First-principles data

NaTlS3 in Cm, Cl substituting for S (next to 2 S), 1 in 18 | r²SCAN | substitutional energy -0.80 eV
InPt₂SrZn in I4̄m2, Cu incorporated on the Zn sublattice, 1 of 5 replaced | GGA-PBEsol | substitutional energy 0.65 eV
CGe₅Si₆ in C222, Ga incorporated on the Si sublattice (next to 1 C), 1 of 12 replaced | TM (remark: doubtful: it includes the strain energy of another functional's geometry) | substitutional energy 0.18 eV
Cu2CdSiSe4 in Pmn21, Hg substituting for Cd, 1 in 4 | r²SCAN | substitutional energy 0.98 eV
B₂Ba₃Pt₇ in C2/m, Ga incorporated on the B sublattice, 1 of 6 replaced | r²SCAN+SOC (remark: doubtful: it includes the strain energy of another functional's geometry) | substitutional energy 0.16 eV
Cd₄KP₃ in R3̄m, Ga incorporated on the Cd sublattice (3-fold site), 1 of 16 replaced | r²SCAN (remark: doubtful) | substitutional energy 0.51 eV
Cr₄GaW in F4̄3m, Sb incorporated on the Cr sublattice, 1 of 16 replaced | revTPSS (remark: doubtful: it includes the strain energy of another functional's geometry) | substitutional energy 1.77 eV
Ag₃HfS₄ in P4̄3m, Zr incorporated on the Hf sublattice, 1 of 4 replaced | r²SCAN | substitutional energy 0.02 eV
copper zinc silicon selenide in Pmn2₁, Ni incorporated on the Si sublattice, 1 of 4 replaced | MACE-MPA-0 (machine-learned potential) | substitutional energy 1.16 eV
Ag₂AlSbTe₄ in I4̄, Zn incorporated on the Ag sublattice (site 2 of 2), 1 of 10 replaced | r²SCAN+rVV10 (remark: doubtful: it relaxed to a cell whose proportions differ from the given one's by over 8%) | substitutional energy -0.29 eV
Al₄Ir₂NiPt in P4mm, Co incorporated on the Ir sublattice (8-fold site), 1 of 8 replaced | GGA-PBEsol | substitutional energy 0.68 eV
WSi5C6 in P2, B substituting for C (next to 3 Si and 1 W), 1 in 12 | r²SCAN+SOC (remark: doubtful: it includes the strain energy of another functional's geometry) | substitutional energy 0.22 eV
STe₃W₂ in Pmn2₁, Cl incorporated on the S sublattice, 1 of 4 replaced | HSE06 (remark: doubtful: it includes the strain energy of another functional's geometry) | substitutional energy 1.72 eV
TaPd2 in Immm, As substituting for Pd, 1 in 18 | r²SCAN+D3(BJ)-ATM | substitutional energy 0.55 eV
wolframite-type nickel molybdate, Hf incorporated on the Ni sublattice, 1 of 4 replaced | HSE06 (remark: not the ground state; doubtful: it includes the strain energy of another functional's geometry) | substitutional energy -5.04 eV
InGaAl2P4 in Amm2, Pb substituting for In, 1 in 4 | r²SCAN+rVV10 | substitutional energy 2.00 eV
BaIr in P6₃/mmc, Pt incorporated on the Ir sublattice (site 1 of 2), 1 of 16 replaced | GGA-PBEsol | substitutional energy -1.09 eV
Pt3Bi2Se2 in I213, Sn substituting for Pt, 1 in 12 | TM (remark: doubtful: it includes the strain energy of another functional's geometry) | substitutional energy 1.18 eV
AgPt₂S₄ in I4₁/amd, Cl incorporated on the S sublattice, 1 of 16 replaced | r²SCAN | substitutional energy -0.40 eV
cesium lead bromide in R3̄c, Ga incorporated on the Pb sublattice, 1 of 6 replaced | HSE06 (remark: doubtful: it includes the strain energy of another functional's geometry) | substitutional energy 1.39 eV
AuBiIn₄Ni₆ in P6̄m2, Cd incorporated on the In sublattice (site 2 of 3), 1 of 12 replaced | PET-OMat-S (machine-learned potential) | substitutional energy 0.49 eV
CdSTe₃Zn₃ in Pm, I incorporated on the Te sublattice (site 3 of 6), 1 of 12 replaced | GGA-PBEsol | substitutional energy 0.79 eV
AlB2-type zirconium diboride, Al incorporated on the B sublattice, 1 of 16 replaced | HSE06 | substitutional energy 3.41 eV
MgS₂TeZn₂ in Imm2, Ca incorporated on the Mg sublattice, 1 of 5 replaced | r²SCAN+SOC (remark: doubtful: it includes the strain energy of another functional's geometry) | substitutional energy -0.74 eV
silver aluminum selenide in P4̄m2, Zn incorporated on the Ag sublattice, 1 of 8 replaced | LDA (remark: doubtful: it includes the strain energy of another functional's geometry) | substitutional energy 0.27 eV
HfPd₉Zn₂ in P4/mmm, Mg incorporated on the Zn sublattice, 1 of 4 replaced | HSE06 | substitutional energy -0.65 eV
Co₂GaZr₅ in I4/mcm, Al incorporated on the Ga sublattice, 1 of 4 replaced | GGA-PBEsol | substitutional energy 0.56 eV
BaBr₅CsLi₂ in P4/mmm, La incorporated on the Ba sublattice, 1 of 4 replaced | PET-OMat-S (machine-learned potential) | substitutional energy 0.84 eV
YInSe3 in R3m, S substituting for Se (next to 1 In), 1 in 21 | HSE06+D3(BJ) (remark: doubtful: it includes the strain energy of another functional's geometry) | substitutional energy -0.43 eV
CrMoV₂ in Fm3̄m, Nb incorporated on the Mo sublattice, 1 of 8 replaced | GGA-PBEsol | substitutional energy 0.57 eV
AuLaS₂ in Pnnm, Cl incorporated on the S sublattice, 1 of 16 replaced | GGA-PBEsol | substitutional energy 0.54 eV
Al₃Cr₄ in I4/mmm, Zn incorporated on the Al sublattice (next to 8 Al and 6 Cr), 1 of 15 replaced | SevenNet-l3i5 (machine-learned potential) | substitutional energy 0.12 eV